Sc4PtZn2Ga (R-3m), neutral Sc-on-Zn antisite, 32-atom cell, from the pure elements; HSE06 (remark: doubtful: it includes the strain energy of another functional's geometry); E_f: 1.53 eV
tetragonal KInTe2 (I4/mcm, no. 140), (100) facet, slab thickness = 17.1 Å; MGGAC; valence band maximum below the vacuum level: 6.02 eV
orthorhombic CeGaO3 (Pnma, no. 62); PBEsol; a-axis length: 5.496 Å; b: 7.772 Å; c: 5.419 Å; ρ: 7.398 g/cm³; mean nearest-neighbour (NN) spacing: 2.055 Å; minimum distance between any two atoms: 1.973 Å [experimental value: CeGaO3 (perovskite): density 7.333 g/cm³ (from unit-cell volume)]
tetragonal Zr2RuPd (P4/mmm, no. 123), (110) facet, slab thickness = 6.8 Å; r2SCAN; E_surf: 1.61 J m-2
triclinic Ta3NbP8 (P1, no. 1); PBEsol; mixing energy relative to NbP2 and TaP2 in the C2/m structure: -0.455 meV per atom
orthorhombic Ni3Pt4In (Pmmm, no. 47); r2SCAN; near-Fermi-level density of states (DOS, window half-width ≈ 0.4 eV): 0.830 states/eV per atom; spin polarization near E_F: -56.76 %; max. atomic spin moment m_s: 0.990 μB
CuAu-ordered CuInS2 (P-4m2), Pt substituting for In, 1 in 8; PBEsol (remark: doubtful); M_tot per cell: 0.178 μB; max. atomic spin moment m_s: 0.062 μB
PtCu3 (Pm-3m), Si substituting for Pt, 1 in 8; LDA; near-Fermi-level density of states (DOS, window half-width ≈ 0.4 eV): 0.320 states/eV per atom
trigonal Au7Cu2 (P-31m, no. 162), Pt dopant on an Au site (Pt(Au)) (next to 6 Au and 6 Cu), site fraction 1/21; PBEsol (remark: doubtful); substitution energy: -0.17 eV
tetragonal BaSrBiF2 (I4mm, no. 107), (100) facet, slab thickness = 4.1 Å; LDA (remark: doubtful); near-Fermi-level density of states (DOS, window half-width ≈ 0.2 eV): 0.491 states/eV per atom
tetragonal PuGe3 (P4/mmm, no. 123), La dopant on a Pu site (La(Pu)), site fraction 1/8; PBEsol; a-axis length: 4.215 Å; c: 4.172 Å; average of the 12 shortest interatomic distances from the doping site: 3.029 Å; relative change in volume per atom: 1.962 %
rhombohedral Hf2GaN (R3m, no. 160), (11-20) facet, slab thickness = 9.5 Å; HSE06; near-Fermi-level density of states (DOS, window half-width ≈ 0.2 eV): 0.373 states/eV per atom
tetragonal La2Pd5P2 (P4/mmm, no. 123), neutral native P interstitial (P(i)), 36-atom supercell; HISS; near-Fermi-level density of states (DOS, window half-width ≈ 0.4 eV): 0.217 states/eV per atom
monoclinic La4BBrCl4 (C2/m, no. 12), (100) facet, slab thickness = 8.6 Å; sX-LDA; theoretical E_gap: 0.00 eV
rhombohedral CaHfN2 (R-3m, no. 166); r2SCAN; a-axis length: 3.274 Å; c: 16.76 Å; ρ: 7.894 g/cm³; mean nearest-neighbour (NN) spacing: 2.293 Å; mean nearest-neighbour (NN) distance of hafnium for a coordination number of 6: 2.230 Å
NiPt3Cu12 (Im-3m); PBEsol; theoretical E_gap: 0.00 eV
rhombohedral RbBrCl2 (R-3m, no. 166), neutral antisite Br on the Cl sublattice (Br(Cl)), 48-atom cell, μ_i = μ_i(pure element); HSE06 (remark: doubtful: it includes the strain energy of another functional's geometry); E_f: 0.21 eV
Ca3N2 (P-3m1), (11-20) surface, 11.5 Å film; PBEsol; electron affinity χ: 2.06 eV
monoclinic Mg8RuRh3Ir2Au2 (Pm, no. 6); optB88-vdW; near-Fermi-level density of states (DOS, window half-width ≈ 0.4 eV): 0.550 states/eV per atom
monoclinic Sb2AsS2 (C2/m, no. 12), Zn dopant on a Sb site (Zn(Sb)) (3-fold site), site fraction 1/12; r2SCAN; theoretical largest eigenvalue gap in the neighborhood of the Fermi level: 0.663 eV; theoretical E_LUMO − E_HOMO: 0.000 eV
tetragonal Cs4CrTe4 (I-42m, no. 121), (110) facet, slab thickness = 15.9 Å; PBEsol; E_surf: 0.21 J m-2
tetragonal Ti2MoFe (P4/mmm, no. 123), (110) facet, slab thickness = 8.5 Å; HISS; theoretical E_gap: 0.00 eV
trigonal BaCaZn2Sn2 (P-3m1, no. 164), neutral antisite Sn on the Zn sublattice (Sn(Zn)), 24-atom supercell; HSE06; near-Fermi-level density of states (DOS, window half-width ≈ 0.4 eV): 0.156 states/eV per atom
tetragonal Ba2Au4Zn3Ga (P-4m2, no. 115); rMS-RPBEl; near-Fermi-level density of states (DOS, window half-width ≈ 0.4 eV): 0.455 states/eV per atom
trigonal La3RhAl3Sn2 (P31m, no. 157), In dopant on a Sn site (In(Sn)), site fraction 1/6; SOGGA (remark: doubtful: it includes the strain energy of another functional's geometry); substitution energy: 0.76 eV
rhombohedral Ba3ZnO4 (R-3c, no. 167), neutral native Zn interstitial (Zn(i)), 32-atom supercell; HSE06; theoretical largest eigenvalue gap in the neighborhood of the Fermi level: 2.642 eV; theoretical E_LUMO − E_HOMO: 2.642 eV
tetragonal TiVCrMn (P4mm, no. 99), (110) facet, slab thickness = 8.2 Å; HSE12s (remark: doubtful: a missing or small moment may come from starting with too little spin, or none); near-Fermi-level density of states (DOS, window half-width ≈ 0.2 eV): 0.793 states/eV per atom
hexagonal SrCo2Ga9 (P6/mmm, no. 191), Pd dopant on a Co site (Pd(Co)), site fraction 1/4; r2SCAN; near-Fermi-level density of states (DOS, window half-width ≈ 0.4 eV): 0.247 states/eV per atom
Ni5Si3 (P63/mcm), neutral Si vacancy, 32-atom cell, Ni-rich; BEEF-vdW (remark: doubtful: it includes the strain energy of another functional's geometry); E_f: 0.04 eV
orthorhombic Zn2PN3 (Cmc2_1, no. 36), Sb dopant on a N site (Sb(N)) (next to 1 P), site fraction 1/18; LDA (remark: doubtful: it includes the strain energy of another functional's geometry); substitution energy: 6.40 eV
orthorhombic MgPtPdAg (Pmmm, no. 47), neutral Pt vacancy (V(Pt)), 32-atom supercell; r2SCAN; average nearest-neighbor outward relaxation at the defect site: -0.006 Å; max. displacement of host atoms: 0.070 Å
tetragonal Na2Fe2OSe2 (I4/mmm, no. 139), (100) facet, slab thickness = 6.0 Å; r2SCAN; near-Fermi-level density of states (DOS, window half-width ≈ 0.2 eV): 0.162 states/eV per atom; spin polarization near E_F: -87.33 %; max. atomic spin moment m_s: 3.594 μB